{"formula": "cubic barium silicide", "case": "Te_Si, site fraction 1/16", "xc": "HSE06 hybrid DFT", "substitution energy [eV]": 0.07}
{"formula": "Hg2Zn3S5", "sg": "Cm", "case": "Au_Zn (site 3 of 3), site fraction 1/9", "xc": "rev-vdW-DF2", "remark": "doubtful: it includes the strain energy of another functional's geometry", "substitution energy [eV]": 2.62}
{"formula": "FeCo4Ga3", "sg": "R-3m", "case": "Ir_Co (8-fold site), site fraction 1/16", "xc": "optPBE-vdW", "remark": "doubtful: it includes the strain energy of another functional's geometry", "substitution energy [eV]": -0.05}
{"formula": "tetragonal lead(II) titanate", "sg": "P4mm", "case": "Mg_Ti, site fraction 1/8", "xc": "r2SCAN meta-GGA", "substitution energy [eV]": 5.63}
{"formula": "Ba3Ge2Si2", "sg": "Immm", "case": "As_Si, site fraction 1/10", "xc": "HSE06 hybrid DFT", "remark": "doubtful: it includes the strain energy of another functional's geometry", "substitution energy [eV]": -0.66}
{"formula": "Ir2AuZn4", "sg": "Cmmm", "case": "Ga_Zn (11-fold site), site fraction 1/16", "xc": "DFT (PBEsol)", "substitution energy [eV]": -0.49}
{"formula": "BaAgSbSe3", "sg": "P2_1/m", "case": "Bi_Sb, site fraction 1/4", "xc": "SevenNet-0 (machine-learned potential)", "substitution energy [eV]": -0.37}
{"formula": "Zn7S4Se3", "sg": "R3", "case": "As_Se, site fraction 1/6", "xc": "r²SCAN+SOC", "substitution energy [eV]": 2.42}
{"formula": "Ga3AlN2P2", "sg": "P3m1", "case": "Se_N (next to 1 Al and 3 Ga), site fraction 1/8", "xc": "SCAN", "remark": "doubtful: it includes the strain energy of another functional's geometry", "substitution energy [eV]": 0.60}
{"formula": "Ti2Sn3S6Se4", "sg": "P3m1", "case": "Bi substituting for Se (site 1 of 4), 1 in 12", "xc": "DFT-LDA", "remark": "doubtful: it includes the strain energy of another functional's geometry", "substitution energy [eV]": 1.12}
{"formula": "HfTa5N6", "sg": "P-3m1", "case": "C_N (site 3 of 3), site fraction 1/24", "xc": "PET-MAD-S 1.6 (machine-learned potential)", "substitution energy [eV]": 1.18}
{"formula": "Sr2Pt3AgSb4", "sg": "C222", "case": "K_Sr, site fraction 1/6", "xc": "PET-OMat-S (machine-learned potential)", "substitution energy [eV]": 1.50}
{"formula": "ω-tungsten diboride", "case": "Sn_W, site fraction 1/16", "xc": "r2SCAN meta-GGA", "substitution energy [eV]": 5.58}
{"formula": "Cs2Hg3I8", "sg": "P1", "case": "Sr_Cs, site fraction 1/4", "xc": "N12", "remark": "doubtful: it includes the strain energy of another functional's geometry", "substitution energy [eV]": -0.13}
{"formula": "LaAs5", "sg": "P21/m", "case": "Pb substituting for As (5-fold site), 1 in 30", "xc": "vdW-DF", "remark": "doubtful: it includes the strain energy of another functional's geometry", "substitution energy [eV]": 0.48}
{"formula": "Ga6P2AsSb3", "sg": "P3m1", "case": "Se_Sb (site 2 of 3), site fraction 1/9", "xc": "vdW-DF", "remark": "doubtful: it includes the strain energy of another functional's geometry", "substitution energy [eV]": -0.66}
{"formula": "Sc2HfRu3", "sg": "P-3m1", "case": "Pd_Ru (next to 1 Hf and 7 Sc), site fraction 1/18", "xc": "HSE06 hybrid DFT", "remark": "doubtful: it includes the strain energy of another functional's geometry", "substitution energy [eV]": -1.15}
{"formula": "Cd2ZnTe3", "sg": "Cc", "case": "As_Te (site 2 of 3), site fraction 1/18", "xc": "HSE06 hybrid DFT", "remark": "doubtful: it includes the strain energy of another functional's geometry", "substitution energy [eV]": 1.92}
{"formula": "Sc2Ge", "sg": "P4/nmm", "case": "Sn substituting for Ge, 1 in 8", "xc": "DFT (PBEsol)", "substitution energy [eV]": 0.44}
{"formula": "In2Ge2O7 (indium digermanate)", "sg": "Fd-3m", "case": "Ni_In, site fraction 1/8", "xc": "r2SCAN meta-GGA", "substitution energy [eV]": 3.43}
{"formula": "Al2BP2As", "sg": "I-4m2", "case": "Ge_P, site fraction 1/18", "xc": "HSE06 hybrid DFT", "remark": "doubtful: it includes the strain energy of another functional's geometry", "substitution energy [eV]": 1.93}
{"formula": "SnSi6Ge7", "sg": "Cm", "case": "Sb_Ge (site 7 of 7), site fraction 1/21", "xc": "r²SCAN+SOC", "remark": "doubtful", "substitution energy [eV]": 1.10}
{"formula": "Hf4S3Se4Te", "sg": "P3m1", "case": "Zr_Hf (site 2 of 4), site fraction 1/12", "xc": "r²SCAN+SOC", "remark": "doubtful: it includes the strain energy of another functional's geometry", "substitution energy [eV]": -0.05}
{"formula": "orthorhombic dicadmium stannate", "case": "Co_Cd, site fraction 1/8", "xc": "r2SCAN meta-GGA", "substitution energy [eV]": 0.90}